Relaxed structures from a DFT study of Te on As's site in AlAs (F-43m)

They can include metastable forms and reference structures, such as a clean host or a free molecule. Learned potentials proposed many of the starting structures, and made any amorphous part.

A periodic cell (Al256As255Te, charge +1), relaxed in r2SCAN:
512
Lattice="0 0 -22.715 0 -22.715 0 -22.715 0 0" pbc="T T T"
Al -17.039 -17.038 -22.713
Al -11.361 -17.044 -22.707
Al -14.203 -14.202 -22.709
Al -8.518 -14.2 -22.708
Al -17.046 -11.36 -22.707
Al -11.363 -11.362 -22.704
Al -5.676 -11.357 -22.708
Al -14.201 -8.517 -22.708
Al -8.514 -8.513 -22.704
Al -2.831 -8.515 -22.707
Al -11.358 -5.675 -22.708
Al -5.674 -5.673 -22.709
Al -8.516 -2.83 -22.707
Al -2.837 -2.836 -22.713
As -18.457 -21.295 -21.295
As -12.779 -21.295 -21.295
As -7.098 -21.295 -21.295
As -1.42 -21.295 -21.295
As -21.296 -18.456 -21.295
As -15.618 -18.456 -21.295
As -9.938 -18.459 -21.292
As -4.259 -18.456 -21.295
As -18.457 -15.617 -21.295
As -12.779 -15.618 -21.293
As -7.097 -15.618 -21.293
As -1.42 -15.617 -21.295
As -21.296 -12.778 -21.295
As -15.619 -12.778 -21.293
As -9.938 -12.779 -21.292
As -4.258 -12.778 -21.293
As -18.46 -9.936 -21.292
As -12.78 -9.937 -21.292
As -7.097 -9.938 -21.292
As -1.417 -9.938 -21.292
As -21.296 -7.097 -21.295
As -15.619 -7.096 -21.293
As -9.939 -7.096 -21.292
As -4.257 -7.097 -21.293
As -18.457 -4.258 -21.295
As -12.779 -4.257 -21.294
As -7.098 -4.256 -21.293
As -1.419 -4.257 -21.295
As -21.296 -1.419 -21.295
As -15.618 -1.419 -21.295
As -9.939 -1.415 -21.292
As -4.259 -1.418 -21.295
Al -8.518 -22.713 -19.874
Al -17.038 -19.876 -19.875
Al -11.359 -19.877 -19.874
Al -5.678 -19.876 -19.875
Al 0 -19.876 -19.875
Al -19.877 -17.037 -19.875
Al -14.2 -17.038 -19.874
Al -8.518 -17.038 -19.874
Al -2.839 -17.037 -19.876
Al -17.039 -14.199 -19.874
Al -11.36 -14.199 -19.873
Al -5.678 -14.198 -19.874
Al 0 -14.198 -19.876
Al -19.878 -11.358 -19.874
Al -14.2 -11.358 -19.873
Al -8.518 -11.358 -19.873
Al -2.838 -11.358 -19.874
Al -17.039 -8.517 -19.874
Al -11.359 -8.517 -19.873
Al -5.676 -8.516 -19.873
Al 0.001 -8.517 -19.874
Al -19.877 -5.677 -19.876
Al -14.199 -5.676 -19.874
Al -8.517 -5.675 -19.873
Al -2.838 -5.676 -19.874
Al -17.038 -2.838 -19.876
Al -11.359 -2.837 -19.874
Al -5.677 -2.837 -19.874
Al 0 -2.838 -19.875
Al -19.877 0.001 -19.875
Al -14.199 0.001 -19.876
Al -2.839 0.001 -19.875
As -21.296 -21.295 -18.456
As -15.618 -21.295 -18.456
As -9.938 -21.295 -18.456
As -4.259 -21.295 -18.456
As -18.457 -18.456 -18.456
As -12.779 -18.456 -18.456
As -7.098 -18.456 -18.456
As -1.42 -18.456 -18.456
As -21.296 -15.617 -18.456
As -15.619 -15.617 -18.456
As -9.938 -15.618 -18.456
As -4.258 -15.617 -18.456
As -18.458 -12.778 -18.456
As -12.779 -12.778 -18.456
As -7.098 -12.778 -18.456
As -1.419 -12.778 -18.456
As -21.296 -9.937 -18.456
As -15.619 -9.937 -18.456
As -9.938 -9.937 -18.456
As -4.258 -9.937 -18.456
As -18.458 -7.097 -18.456
As -12.779 -7.097 -18.456
As -7.098 -7.097 -18.456
As -1.419 -7.097 -18.456
As -21.296 -4.258 -18.456
As -15.619 -4.257 -18.456
As -9.938 -4.257 -18.456
As -4.258 -4.257 -18.456
As -18.457 -1.419 -18.456
As -12.779 -1.418 -18.456
As -7.098 -1.418 -18.456
As -1.42 -1.419 -18.456
Al -11.359 -22.713 -17.038
Al -19.877 -19.876 -17.037
Al -14.199 -19.875 -17.037
Al -8.518 -19.877 -17.038
Al -2.839 -19.876 -17.037
Al -17.038 -17.037 -17.037
Al -11.359 -17.038 -17.038
Al -5.677 -17.038 -17.038
Al 0 -17.037 -17.037
Al -19.877 -14.198 -17.037
Al -14.199 -14.198 -17.038
Al -8.517 -14.199 -17.039
Al -2.838 -14.199 -17.038
Al -17.039 -11.358 -17.038
Al -11.359 -11.358 -17.039
Al -5.676 -11.358 -17.039
Al 0.001 -11.358 -17.039
Al -19.878 -8.517 -17.039
Al -14.2 -8.516 -17.039
Al -8.518 -8.517 -17.039
Al -2.838 -8.517 -17.038
Al -17.039 -5.676 -17.038
Al -11.36 -5.675 -17.039
Al -5.678 -5.676 -17.038
Al 0 -5.677 -17.037
Al -19.877 -2.838 -17.037
Al -14.2 -2.837 -17.038
Al -8.518 -2.837 -17.038
Al -2.839 -2.838 -17.037
Al -17.038 0.001 -17.037
Al -5.678 0.001 -17.037
Al 0 0.001 -17.037
As -18.457 -21.295 -15.617
As -12.779 -21.295 -15.618
As -7.098 -21.295 -15.618
As -1.42 -21.295 -15.617
As -21.296 -18.456 -15.617
As -15.618 -18.456 -15.617
As -9.939 -18.459 -15.621
As -4.259 -18.456 -15.618
As -18.457 -15.617 -15.617
As -12.779 -15.618 -15.619
As -7.098 -15.618 -15.62
As -1.419 -15.617 -15.618
As -21.296 -12.778 -15.618
As -15.619 -12.778 -15.619
As -9.939 -12.779 -15.62
As -4.257 -12.778 -15.62
As -18.46 -9.938 -15.621
As -12.78 -9.938 -15.62
As -7.097 -9.937 -15.62
As -1.416 -9.936 -15.621
As -21.296 -7.097 -15.618
As -15.619 -7.097 -15.62
As -9.938 -7.096 -15.62
As -4.258 -7.096 -15.619
As -18.457 -4.257 -15.618
As -12.779 -4.256 -15.62
As -7.097 -4.257 -15.619
As -1.42 -4.258 -15.617
As -21.296 -1.419 -15.617
As -15.618 -1.418 -15.618
As -9.937 -1.415 -15.621
As -4.259 -1.419 -15.617
Al -14.2 -22.713 -14.2
Al -17.038 -19.875 -14.198
Al -11.359 -19.877 -14.199
Al -5.677 -19.877 -14.2
Al 0 -19.876 -14.198
Al -19.876 -17.037 -14.198
Al -14.199 -17.037 -14.199
Al -8.516 -17.044 -14.206
Al -2.837 -17.038 -14.2
Al -17.038 -14.198 -14.199
Al -11.358 -14.2 -14.204
Al -5.674 -14.202 -14.204
Al 0.001 -14.199 -14.2
Al -19.878 -11.358 -14.199
Al -14.201 -11.357 -14.204
Al -8.514 -11.362 -14.208
Al -2.831 -11.36 -14.206
Al -17.045 -8.515 -14.206
Al -11.363 -8.513 -14.208
Al -5.676 -8.517 -14.204
Al 0.001 -8.517 -14.199
Al -19.878 -5.676 -14.2
Al -14.203 -5.673 -14.204
Al -8.518 -5.675 -14.204
Al -2.838 -5.677 -14.199
Al -17.039 -2.836 -14.2
Al -11.361 -2.83 -14.206
Al -5.678 -2.837 -14.199
Al -0.001 -2.838 -14.198
Al -19.877 0.001 -14.198
Al -8.518 0.002 -14.199
Al -2.839 0.001 -14.198
As -21.296 -21.295 -12.778
As -15.618 -21.295 -12.779
As -9.938 -21.295 -12.779
As -4.258 -21.295 -12.779
As -18.457 -18.456 -12.778
As -12.779 -18.458 -12.779
As -7.098 -18.458 -12.78
As -1.419 -18.456 -12.779
As -21.296 -15.617 -12.779
As -15.618 -15.617 -12.778
As -9.942 -15.628 -12.789
As -4.258 -15.618 -12.779
As -18.459 -12.778 -12.779
As -12.781 -12.78 -12.782
As -7.096 -12.78 -12.783
As -1.418 -12.778 -12.78
As -21.296 -9.937 -12.779
As -15.629 -9.941 -12.789
As -9.938 -9.937 -12.791
As -4.248 -9.934 -12.789
As -18.459 -7.097 -12.78
As -12.781 -7.095 -12.783
As -7.096 -7.095 -12.783
As -1.418 -7.096 -12.779
As -21.296 -4.257 -12.779
As -15.619 -4.257 -12.779
As -4.259 -4.258 -12.778
As -9.935 -4.247 -12.789
As -18.457 -1.418 -12.779
As -12.779 -1.417 -12.78
As -7.097 -1.417 -12.779
As -1.42 -1.419 -12.778
Al -17.039 -22.713 -11.36
Al -11.359 -22.712 -11.361
Al -19.877 -19.876 -11.359
Al -14.199 -19.877 -11.36
Al -8.517 -19.878 -11.361
Al -2.838 -19.877 -11.36
Al -17.038 -17.037 -11.359
Al -11.358 -17.043 -11.361
Al -5.674 -17.043 -11.363
Al 0.001 -17.038 -11.36
Al -19.878 -14.198 -11.36
Al -14.2 -14.199 -11.36
Al -8.51 -14.222 -11.383
Al -2.833 -14.202 -11.363
Al -17.044 -11.357 -11.361
Al -11.356 -11.356 -11.383
Al -5.654 -11.365 -11.383
Al 0.002 -11.358 -11.361
Al -19.879 -8.516 -11.361
Al -14.223 -8.509 -11.383
Al -8.52 -8.519 -11.383
Al -2.833 -8.517 -11.361
Al -17.044 -5.673 -11.363
Al -11.366 -5.653 -11.383
Al -5.677 -5.676 -11.36
Al 0.001 -5.676 -11.36
Al -19.878 -2.837 -11.36
Al -14.203 -2.832 -11.363
Al -8.518 -2.832 -11.361
Al -2.838 -2.837 -11.359
Al -5.677 0.002 -11.36
Al 0 0.001 -11.359
As -9.952 -12.806 -9.967
As -12.807 -9.951 -9.967
As -7.07 -9.924 -9.967
As -9.925 -7.069 -9.967
As -18.457 -21.295 -9.939
As -12.779 -21.295 -9.939
As -7.098 -21.295 -9.939
As -1.419 -21.295 -9.939
As -21.296 -18.456 -9.939
As -15.619 -18.458 -9.94
As -9.939 -18.459 -9.94
As -4.257 -18.458 -9.939
As -18.459 -15.618 -9.94
As -12.781 -15.621 -9.941
As -7.096 -15.622 -9.941
As -1.418 -15.618 -9.939
As -21.296 -12.778 -9.939
As -15.622 -12.78 -9.941
As -4.254 -12.78 -9.941
As -18.46 -9.938 -9.94
As -1.417 -9.937 -9.94
As -21.296 -7.097 -9.939
As -15.623 -7.095 -9.941
As -4.255 -7.095 -9.941
As -18.459 -4.256 -9.939
As -12.781 -4.253 -9.941
As -7.096 -4.254 -9.941
As -1.418 -4.257 -9.94
As -21.296 -1.418 -9.939
As -15.619 -1.417 -9.939
As -9.938 -1.416 -9.94
As -4.258 -1.417 -9.94
Al -8.385 -11.491 -8.652
Al -11.491 -8.384 -8.652
Al -19.878 -22.713 -8.519
Al -14.2 -22.712 -8.52
Al -8.518 -22.712 -8.519
Al -17.039 -19.877 -8.519
Al -11.359 -19.878 -8.519
Al -5.676 -19.878 -8.52
Al 0.001 -19.877 -8.519
Al -19.878 -17.038 -8.519
Al -14.201 -17.043 -8.519
Al -8.514 -17.047 -8.523
Al -2.831 -17.044 -8.521
Al -17.044 -14.2 -8.519
Al -11.357 -14.222 -8.517
Al -5.654 -14.222 -8.527
Al 0.002 -14.199 -8.52
Al -19.879 -11.358 -8.519
Al -14.223 -11.356 -8.517
Al -2.829 -11.362 -8.523
Al -17.048 -8.513 -8.523
Al -5.654 -8.519 -8.517
Al 0.002 -8.517 -8.519
Al -19.879 -5.675 -8.52
Al -14.223 -5.653 -8.527
Al -8.52 -5.653 -8.517
Al -2.833 -5.675 -8.519
Al -17.045 -2.83 -8.522
Al -11.363 -2.828 -8.523
Al -5.676 -2.832 -8.519
Al 0.001 -2.837 -8.519
Al -2.838 0.002 -8.519
As -21.296 -21.295 -7.099
As -15.619 -21.295 -7.099
As -9.938 -21.295 -7.099
As -4.258 -21.295 -7.099
As -18.46 -18.459 -7.1
As -12.78 -18.459 -7.099
As -7.097 -18.459 -7.098
As -1.417 -18.459 -7.098
As -21.296 -15.618 -7.099
As -15.629 -15.628 -7.102
As -9.938 -15.63 -7.099
As -4.248 -15.628 -7.095
As -18.46 -12.779 -7.099
As -12.807 -12.806 -7.112
As -7.07 -12.806 -7.085
As -1.417 -12.779 -7.099
As -21.296 -9.937 -7.099
As -15.631 -9.937 -7.099
Te -9.938 -9.938 -7.099
As -4.246 -9.937 -7.099
As -18.46 -7.096 -7.099
As -12.807 -7.069 -7.086
As -7.07 -7.069 -7.112
As -1.417 -7.096 -7.099
As -21.296 -4.257 -7.099
As -15.629 -4.247 -7.095
As -9.938 -4.245 -7.099
As -4.248 -4.247 -7.102
As -18.46 -1.416 -7.098
As -12.78 -1.416 -7.098
As -7.097 -1.416 -7.099
As -1.416 -1.415 -7.1
Al -11.359 -22.712 -5.678
Al -5.676 -22.712 -5.678
Al 0.001 -22.713 -5.678
Al -19.878 -19.877 -5.678
Al -14.2 -19.878 -5.678
Al -8.518 -19.878 -5.678
Al -2.838 -19.877 -5.678
Al -17.045 -17.044 -5.676
Al -11.363 -17.047 -5.674
Al -5.676 -17.043 -5.679
Al 0.001 -17.038 -5.678
Al -19.879 -14.199 -5.678
Al -14.223 -14.222 -5.671
Al -8.52 -14.222 -5.681
Al -2.833 -14.2 -5.679
Al -17.048 -11.362 -5.674
Al -5.654 -11.355 -5.681
Al 0.002 -11.358 -5.678
Al -19.879 -8.517 -5.678
Al -14.223 -8.519 -5.681
Al -2.829 -8.513 -5.674
Al -17.044 -5.675 -5.679
Al -11.357 -5.653 -5.681
Al -5.654 -5.653 -5.671
Al 0.002 -5.675 -5.678
Al -19.878 -2.837 -5.678
Al -14.201 -2.832 -5.679
Al -8.514 -2.828 -5.674
Al -2.831 -2.83 -5.676
Al -17.039 0.002 -5.678
Al -11.492 -11.491 -5.545
Al -8.385 -8.384 -5.546
As -18.457 -21.295 -4.258
As -12.779 -21.295 -4.258
As -7.098 -21.295 -4.258
As -1.419 -21.295 -4.258
As -21.296 -18.456 -4.258
As -15.619 -18.458 -4.258
As -9.938 -18.459 -4.257
As -4.258 -18.458 -4.258
As -18.459 -15.618 -4.258
As -12.781 -15.622 -4.256
As -7.096 -15.621 -4.256
As -1.418 -15.618 -4.258
As -21.296 -12.778 -4.259
As -15.623 -12.78 -4.257
As -4.255 -12.78 -4.256
As -18.46 -9.937 -4.258
As -1.417 -9.938 -4.258
As -21.296 -7.097 -4.259
As -15.622 -7.095 -4.256
As -4.254 -7.095 -4.257
As -18.459 -4.257 -4.258
As -12.781 -4.254 -4.256
As -7.096 -4.253 -4.257
As -1.418 -4.256 -4.258
As -21.296 -1.418 -4.258
As -15.619 -1.417 -4.258
As -9.939 -1.416 -4.258
As -4.257 -1.417 -4.258
As -9.925 -12.806 -4.23
As -7.07 -9.951 -4.23
As -12.807 -9.924 -4.23
As -9.952 -7.069 -4.23
Al -8.517 -22.712 -2.837
Al -2.838 -22.713 -2.837
Al -17.039 -19.877 -2.837
Al -11.36 -19.878 -2.837
Al -5.677 -19.877 -2.838
Al 0 -19.876 -2.838
Al -19.878 -17.038 -2.837
Al -14.203 -17.043 -2.834
Al -8.518 -17.043 -2.836
Al -2.838 -17.037 -2.838
Al -17.044 -14.202 -2.834
Al -11.367 -14.222 -2.814
Al -5.677 -14.199 -2.837
Al 0.001 -14.198 -2.838
Al -19.879 -11.358 -2.837
Al -14.223 -11.365 -2.814
Al -8.52 -11.356 -2.815
Al -2.833 -11.357 -2.836
Al -17.044 -8.517 -2.836
Al -11.357 -8.519 -2.815
Al -5.654 -8.509 -2.814
Al 0.002 -8.516 -2.837
Al -19.878 -5.676 -2.838
Al -14.2 -5.676 -2.837
Al -8.51 -5.653 -2.814
Al -2.833 -5.673 -2.834
Al -17.038 -2.837 -2.838
Al -11.358 -2.832 -2.836
Al -5.674 -2.832 -2.834
Al 0.001 -2.837 -2.837
Al -19.877 0.001 -2.838
Al -14.199 0.002 -2.838
As -21.296 -21.295 -1.419
As -15.618 -21.295 -1.419
As -9.938 -21.295 -1.418
As -4.258 -21.295 -1.419
As -18.457 -18.456 -1.419
As -12.779 -18.458 -1.418
As -7.097 -18.458 -1.418
As -1.42 -18.456 -1.419
As -21.296 -15.617 -1.419
As -15.619 -15.618 -1.418
As -9.935 -15.628 -1.408
As -4.259 -15.617 -1.419
As -18.459 -12.778 -1.418
As -12.781 -12.78 -1.414
As -7.096 -12.78 -1.415
As -1.418 -12.778 -1.418
As -21.296 -9.937 -1.418
As -15.629 -9.934 -1.408
As -9.938 -9.937 -1.406
As -4.248 -9.941 -1.408
As -18.459 -7.096 -1.418
As -12.781 -7.095 -1.415
As -7.096 -7.095 -1.414
As -1.418 -7.097 -1.418
As -21.296 -4.257 -1.419
As -15.618 -4.258 -1.419
As -4.258 -4.257 -1.418
As -9.942 -4.247 -1.408
As -18.457 -1.419 -1.419
As -12.779 -1.417 -1.418
As -7.098 -1.417 -1.418
As -1.419 -1.418 -1.419
Al -5.677 -22.713 0.002
Al -19.877 -19.876 0.001
Al -14.2 -19.877 0.002
Al -8.518 -19.877 0.002
Al -2.839 -19.875 0.001
Al -5.678 -17.037 0.001
Al -0.001 -17.037 0.001
Al -19.878 -14.199 0.002
Al -2.838 -14.198 0.001
Al 0.001 -11.358 0.002
Al -19.878 -8.517 0.002
Al -17.038 -5.677 0.001
Al 0.001 -5.676 0.002
Al -19.876 -2.838 0.001
Al -14.199 -2.837 0.001
Al -17.038 0.001 0.001
Al -11.359 0.002 0.002
Al 0 0.001 0.001
